At the HSE06 level, FrKAgAuTe2 (P-3m1) (2/2 SL) shows a computed band gap of 0.23 eV.

According to PBEsol, TaNbCo4 (Pmma) (2/2 SL) has a density of 11.58 g/cm³, a mean distance to the nearest neighbour of 2.474 Å, a lattice constant a of 4.692 Å, a lattice constant b of 4.693 Å, a lattice constant c of 6.635 Å and a mean distance from Ta to its 16 nearest neighbours of 2.780 Å.

At the PBEsol level, Nb3Ti2Mo2 (R-3m) shows a volume of 16.4 Å³ per atom.

According to HSE06, SrLiBiTe3 (P21/m) has a computed band gap of 1.76 eV.

At the r²SCAN+SOC level, YLuGe2 (Pmma) (1/1 SL) shows a computed band gap of 0.00 eV.

According to PBEsol, BaCaHg2Ge2 (P-6m2) (2/2 SL) (remark: doubtful) has a density of states within about 0.4 eV of the Fermi level of 0.288 states/eV per atom.

At the PBEsol level, Co2AgSn (P4/mmm) shows a density of states within about 0.4 eV of the Fermi level of 1.118 states/eV per atom, a spin polarisation near the Fermi level of -49.33 %, a highest zone-centre vibration of the computed cell of 244.8 cm⁻¹, a largest spin moment on one atom of 0.640 μB, a magnetocrystalline anisotropy per volume (positive for an easy axis) of -1.565 MJ/m³ and an orbital moment of the most magnetic element of 0.042 μB.

At the rMS-RPBEl level, Ti4CO2N (P4/mmm) (1/1 SL) shows a volume of 9.9 Å³ per atom.

According to EAM (force field), MoWPt4Pd4 (P2/m) (1/1 SL) has a volume of 15.4 Å³ per atom.

At the r²SCAN level, La2CoPdGe4Si2 (P4mm) (2/2 SL) shows a density of 6.986 g/cm³, a mean distance to the nearest neighbour of 2.540 Å, a lattice constant a of 4.383 Å, a lattice constant c of 19.54 Å, a mean distance from Pd to its 5 nearest neighbours of 2.479 Å and a mean distance from Co to its 5 nearest neighbours of 2.356 Å.

At the HISS level, a sheet of Ni3GaTe2 (two layers, parallel, Te over Te) shows a density of states within about 0.2 eV of the Fermi level of 0.374 states/eV per atom.

According to EAM (force field), AgAu (Pmma) (1/1 SL) has a bulk modulus of 132 GPa.

According to r²SCAN, MgCdS2 (I-42d) has an energy of formation of -1.23 eV per atom.

According to r²SCAN, In2SeS (Pmn21) (2/2 SL) has a volume of 26.3 Å³ per atom.

According to BLYP, Zr2Si (I4/mcm) (remark: doubtful: it includes the strain energy of another functional's geometry) has an energy of formation of -0.61 eV per atom. Measurements on Zr2Si (I4/mcm) find a formation enthalpy of -210 kJ/mol (298 K).

At the EAM (force field) level, Co4Pd (Immm) shows a shear modulus (Hill average) of 54.79 GPa, a Young's modulus (Hill average) of 148.8 GPa, a highest zone-centre vibration of the computed cell of 284.5 cm⁻¹, a Poisson's ratio (Hill average) of 0.358, a longitudinal speed of sound in a polycrystal of 5.128 km/s and a transverse speed of sound in a polycrystal of 2.410 km/s.

At the RPA@r²SCAN level, Zn2Si (Fm-3m) (remark: doubtful: it includes the strain energy of another functional's geometry) shows an energy of formation of 0.15 eV per atom.

At the Stillinger-Weber (force field) level, Hg5ZnSeSTe4 (P3m1) (1/1 SL) shows a shear modulus (Hill average) of 17.16 GPa, a Young's modulus (Hill average) of 46.11 GPa, an elastic constant C11 of 73.31 GPa, an elastic constant C12 of 37.81 GPa, an elastic constant C13 of 35.49 GPa and an elastic constant C33 of 78.79 GPa.

According to v2-sregTM, HfTiS4 (P-6m2) (1/1 SL) has a density of states within about 0.4 eV of the Fermi level of 0.374 states/eV per atom.

According to r²SCAN, SrNiS3 (P63/mmc) has an energy of formation of -1.03 eV per atom.

At the BEEF-vdW level, ZnCdTi2O6 (R3) (2/2 SL) shows an energy of formation of -2.33 eV per atom.

According to PBEsol, SnPbMg2Se2Te2 (P3m1) (2/2 SL) has a volume of 30.9 Å³ per atom.

At the SevenNet-0 (machine-learned potential) level, Cr3Au (Pm-3n) shows a bulk modulus of 183 GPa.

At the HSE06 level, NiAs-type titanium monosulphide shows a computed band gap of 0.00 eV.

At the PBEsol level, RhAuIn4 (P4/mmm) shows a bulk modulus of 92 GPa.

According to r²SCAN, SnSiO4 (Cmmm) has a volume of 9.9 Å³ per atom.

At the r²SCAN level, Nb3S (Pm-3n) shows a volume of 16.1 Å³ per atom.

According to r²SCAN, Pt2B (Pnnm) has a density of 16.95 g/cm³, a mean distance to the nearest neighbour of 2.156 Å, a lattice constant a of 4.248 Å, a lattice constant b of 5.634 Å, a lattice constant c of 3.281 Å and a mean distance from Pt to its 3 nearest neighbours of 2.162 Å.

At the PBEsol level, Sr2Mg4CuAu (Amm2) (1/1 SL) shows an energy of formation of -0.29 eV per atom.

According to TM, AlInGa2As4 (Pc) (2/2 SL) has a computed band gap of 0.59 eV.

According to HSE12, Ta2Mo2CoIrRh2 (Pmmm) (1/1 SL) has a density of states within about 0.4 eV of the Fermi level of 0.522 states/eV per atom.

At the r²SCAN level, Hf2TaWSi2 (Pmn21) (2/2 SL) shows a density of 12.72 g/cm³, a mean distance to the nearest neighbour of 2.607 Å, a lattice constant a of 3.534 Å, a lattice constant b of 6.925 Å, a lattice constant c of 8.298 Å and a mean distance from W to its 6 nearest neighbours of 2.649 Å.